First-principles data

crystal & symmetry & system & functional & remark & r2SCAN transition-state energy for H$_2$ dissociation [eV] & r2SCAN energy of H$_2$ fragments coadsorbed on neighboring sites [eV] \\
\hline
PbYO & P4/nmm & (001) surface & r²SCAN & on the Y side of (001), next to Y & -0.02 & -1.52 \\